First-principles data

vertical MoSi₂N₄/PtS₂ heterostructure of monolayers / r2SCAN+rVV10 with HSE06 band edges (remark: this method failed a lab check: barrier for holes) / valence-band edge of PtS₂ above that of MoSi₂N₄ -0.914 eV
vertical PdS₂/PtTe₂ heterostructure of monolayers / r2SCAN+rVV10 with HSE06 band edges (remark: this method failed a lab check: barrier for holes) / valence-band edge of PtTe₂ above that of PdS₂ 1.63 eV
vertical GaS/Cu₂WS₄ heterostructure of monolayers / r2SCAN+rVV10 with HSE06 band edges (remark: this method failed a lab check: barrier for holes) / valence-band edge of Cu₂WS₄ above that of GaS 0.493 eV
CaFI on WSTe / r2SCAN+rVV10 with HSE06 band edges (remark: this method failed a lab check: barrier for holes) / valence-band edge of WSTe above that of CaFI 2.44 eV
vertical MoSe₂/ZrSSe heterostructure of monolayers / r2SCAN+rVV10 with HSE06 band edges (remark: this method failed a lab check: barrier for holes) / valence-band edge of ZrSSe above that of MoSe₂ -0.659 eV
vertical GaS/PtSeTe heterostructure of monolayers / r2SCAN+rVV10 with HSE06 band edges (remark: this method failed a lab check: barrier for holes) / valence-band edge of PtSeTe above that of GaS 2.00 eV
vertical WTeSe/ZrSSe heterostructure of monolayers / r2SCAN+rVV10 with HSE06 band edges (remark: this method failed a lab check: barrier for holes) / valence-band edge of ZrSSe above that of WTeSe -0.864 eV
vertical MoTe₂/Bi₂Te₂Se heterostructure of monolayers / r2SCAN+rVV10 with HSE06 band edges (remark: unreliable, as it has next to no gap; this method failed a lab check: barrier for holes) / valence-band edge of Bi₂Te₂Se above that of MoTe₂ -0.512 eV